Calculated properties

According to RPBE//rev-vdW-DF2, the reaction H2* + Cl* → HCl* + H* on Ni-terminated δ-Ni2Si(100) (axes b < a < c) precovered with 5.7 Cl per nm² (lateral cell area: 1.05 nm²) (remark: the clean surface's value is doubtful) has an E_TS(covered) − E_TS(clean), both relative to the gas phase of 0.51 eV.
According to RPBE//rev-vdW-DF2, the reaction AlH(CH3)2* → Al(CH3)2* + H* on Al-terminated θ-CuAl2(001) precovered with 2.2 Me-amd per nm² (1.83 nm² cell, Me-amd: N,N'-dimethylacetamidinate) (remark: the layer has a lower arrangement that the search missed; the clean surface's cell may differ in width) has an E_TS(covered) − E_TS(clean), both relative to the gas phase of 0.33 eV.
At the optB88-vdW//rev-vdW-DF2 level, RhCl3* → RhCl2* + Cl* on Rh(111) precovered with 23.8 B/nm² (lateral cell area: 1.01 nm²) (remark: the same calculation in rev-vdW-DF2 missed its lab check on clean surfaces' barriers; the layer has a lower arrangement that the search missed; the saddle has no imaginary mode on a rigid slab; the surface itself rearranges; counts from the reactant's rearranged layer; the saddle is mainly another motion than the bond's breaking; the clean surface's value is doubtful) shows an E_TS(covered) − E_TS(clean), both relative to the gas phase of -0.98 eV.
According to RPBE//rev-vdW-DF2, Mo((CH3)3CN)2Cl2* -> Mo((CH3)3CN)Cl2* + (CH3)3CN* on Mo(110) with 11.4×10¹⁴ O cm⁻² preadsorbed (lateral cell area: 1.75 nm²) (remark: the layer has a lower arrangement that the search missed; the layer rearranges into a higher form than its reference, and a lower one may exist; the clean surface was searched harder than the layer) has an E_TS(covered) − E_TS(clean), both relative to the gas phase of 4.50 eV.
According to RPBE//rev-vdW-DF2, dissociation of adsorbed Si2Cl6 into 2 adsorbed SiCl3 on the Si-terminated TaSi2(10-12) surface precovered with 17.7 Ta per nm² (lateral cell area: 1.53 nm²) (remark: the layer has a lower arrangement that the search missed; only an estimate, as no saddle converged; a reactant or product has no intact minimum; it binds differently on the clean surface) has an E_TS(covered) − E_TS(clean), both relative to the gas phase of -2.00 eV.
According to rev-vdW-DF2, the reaction Ni(dmap)2* → Ni(dmap)* + dmap* on Ni/Si-terminated NiSi(111) precovered with 2.6 H per nm² (1.54 nm² cell, dmap: 1-dimethylamino-2-propoxide) (remark: this method missed its lab check on clean surfaces' barriers; the clean surface was searched harder than the layer) has an E_TS(covered) − E_TS(clean), both relative to the gas phase of 0.80 eV.
At the r2SCAN+rVV10//rev-vdW-DF2 level, the reaction Ru(dmpd)2* → Ru(CH3C(CH2)CHC(CH2)CH2)(dmpd)* + H* on Ru(10-15) precovered with 1.2 dmpd per nm² (1.69 nm² cell, dmpd: 2,4-dimethylpentadienyl) (remark: the same calculation in rev-vdW-DF2 missed its lab check on clean surfaces' barriers; it binds differently on the clean surface) shows an E_TS(covered) − E_TS(clean), both relative to the gas phase of 1.30 eV.
According to r2SCAN+rVV10//rev-vdW-DF2, the reaction Ir(EtCp)(cod)* → Ir(cyclo[CCH2CH2CHCHCH2CH2CH])(EtCp)* + H* on Ir(211) precovered with 5.5 H per nm² (1.82 nm² cell, cod: 1,5-cyclooctadiene) (remark: the same calculation in rev-vdW-DF2 missed its lab check on clean surfaces' barriers; the barrier may be far too high, as the path may not begin at the reactant's lowest pose; the clean surface was searched harder than the layer) has an E_TS(covered) − E_TS(clean), both relative to the gas phase of 1.81 eV.
According to r2SCAN+rVV10//rev-vdW-DF2, the reaction SiH3CH3* → CH3* + SiH3* on Si-terminated CoSi2(111) precovered with 5.4 CH3 per nm² (lateral cell area: 1.12 nm²) (remark: the same calculation in rev-vdW-DF2 missed its lab check on clean surfaces' barriers; the surface itself rearranges; it binds differently on the clean surface) has an E_TS(covered) − E_TS(clean), both relative to the gas phase of 0.25 eV.
According to optB88-vdW//rev-vdW-DF2, the reaction Co(CH2CHCH2)(CO)3* → Co(CH2CHCH)(CO)3* + H* on Co/Si-terminated CoSi(100) precovered with 20.5 Co per nm² (1.56 nm² cell) (remark: the same calculation in rev-vdW-DF2 missed its lab check on clean surfaces' barriers; the clean surface was searched harder than the layer; DFT didn't follow the whole path; the clean surface's value is doubtful; it binds differently on the clean surface) has an E_TS(covered) − E_TS(clean), both relative to the gas phase of -1.53 eV.
According to optB88-vdW//rev-vdW-DF2, the reaction Ru(CO)4* → Ru(CO)3* + CO* on Ru/Si-terminated CsCl-type RuSi(110) precovered with 4.1 CO per nm² (lateral cell area: 0.97 nm²) (remark: the same calculation in rev-vdW-DF2 missed its lab check on clean surfaces' barriers; the barrier may be too high, as the path starts above the reactants' lowest state; the saddle has no imaginary mode on a rigid slab; the clean surface's value is doubtful) has an E_TS(covered) − E_TS(clean), both relative to the gas phase of 0.21 eV.
According to RPBE//rev-vdW-DF2, the fragmentation of surface-bound Al(CH3)3 into Al(CH3)2 and CH3 adsorbates on Al-terminated RuAl(100) after preadsorption of 14.9 × 10¹⁴ F atoms/cm² (lateral cell area: 1.07 nm²) (remark: the surface itself rearranges; it binds differently on the clean surface) has an E_TS(covered) − E_TS(clean), both relative to the gas phase of 0.62 eV.
According to RPBE//rev-vdW-DF2, the decomposition of Al(CH3)3* to Al(CH3)2* + CH3* on Al-terminated Al3Ta(110) with an overlayer of 17.2 Al atoms nm⁻² (lateral cell area: 1.4 nm²) (remark: the surface itself rearranges; the clean surface was searched harder than the layer; it binds differently on the clean surface; the clean surface's value is doubtful) has an E_TS(covered) − E_TS(clean), both relative to the gas phase of 0.27 eV.
At the optB88-vdW//rev-vdW-DF2 level, Si2H6* scission to SiH3SiH2* + H* on Si-terminated IrSi (011) (axis convention b < a < c) precovered by 5.1 F nm⁻² (lateral cell area: 1.57 nm²) (remark: the same calculation in rev-vdW-DF2 missed its lab check on clean surfaces' barriers; the clean surface's value is doubtful) shows an E_TS(covered) − E_TS(clean), both relative to the gas phase of -0.58 eV.